Calculated properties

[ωB97M-V/C-PCM//B3LYP-D4] the aqueous cleavage of the Ge-O bond of Ge(OH)F2-OSiH3 (a cluster model of SiGe's oxide) by H3PO4, 3 further explicit waters, etchant at 1 mol/L, associative path (remark: this method missed its lab check): overall free-energy barrier ΔG‡ (25 °C, largest climb from the reactants or any earlier minimum, even an off-pathway one) = 33.3 kJ mol⁻¹, log10 of the per-bond transition state theory rate in s⁻¹ at 25 °C in 1 M etchant = 7.0
[PBE0-D3(BJ)/SMD//B3LYP-D4] Si–N bond cleavage in water of the SiON model cluster Si(OSiH3)2(NH2)–NHSiH3 by F⁻ accompanied by NH4⁺, 1 M pre-complexed etchant, +3 explicit H2O, associative route, alternative to the lowest route found (remark: this method missed its lab check; ωB97M-V's Si-N barriers are far below those from measured etch rates): Gibbs energy of activation at 25 °C taken as the largest increase from the reactants or any preceding minimum = 44.1 kJ mol⁻¹
[PBE0-D3(BJ)/SMD//B3LYP-D4] the aqueous cleavage of the Ge-O bond of Ge(OH)3-OSiH3 (a cluster model of SiGe's oxide) by HF2⁻, 1 further explicit water, etchant at 1 mol/L, associative path (remark: this method missed its lab check; with so few waters the barrier may be far off): Gibbs energy of activation at 25 °C taken as the largest increase from the reactants or any preceding minimum = 27.3 kJ mol⁻¹, log10 of the per-bond transition state theory rate in s⁻¹ at 25 °C in 1 M etchant = 8.0
[ωB97M-V/SMD//B3LYP-D4] Si–N bond-breaking reaction between OH⁻ and a cluster mimicking silicon nitride (Si(OH)3-NHSiH3) under aqueous conditions, microsolvated with 1 extra H2O, 1 mol·L⁻¹ etchant, associative (via adduct) (remark: this method missed its lab check; with so few waters the barrier may be far off; ωB97M-V's Si-N barriers are far below those from measured etch rates): Gibbs energy of activation at 25 °C taken as the largest increase from the reactants or any preceding minimum = 51.4 kJ mol⁻¹, log10 of the per-bond transition state theory rate in s⁻¹ at 25 °C in 1 M etchant = 3.8, per-bond log_10(k_TST/L mol⁻¹ s⁻¹) at 25 °C in the dilute limit = 8.1